Calculated properties

When the reaction Hf(acac)* + 3 F* → Hf vacancy + HfF3(acac)(g) at a top Hf atom (originally bonded to 5 F and 1 O) on a-HfO2 surface, F surface density 6.7 nm⁻² (surface unit cell of 1.19 nm²) is calculated with RPBE//r2SCAN+rVV10 (remark: not checked against measurements; a state may be metastable; one patch of a glass that a learned potential made; the surface is metastable, as it has a lower form), the desorption energy (E_des) of the etch product is 1.42 eV. When epitaxial Nb strained to the in-plane lattice of Al(110) is calculated with r2SCAN+rVV10 (remark: this method missed its lab check on wetting), the per-atom energy of deposited monolayer 1 relative to the unstrained bulk metal (negative if the film wets the substrate) is 0.78 eV, the energy per atom to add ML 2, referenced to strain-free bulk metal is 0.12 eV, the energy per atom to add ML 3, referenced to strain-free bulk metal is 0.25 eV, the surface energy change Δγ at 1 ML, with the film metal referenced to its bulk is 1.11 J/m2, the energy released per atom on forming the first monolayer from free gas-phase atoms (positive if exothermic) is 5.98 eV and the energy change per atom on swapping the first monolayer with the substrate's outermost layer is -1.36 eV.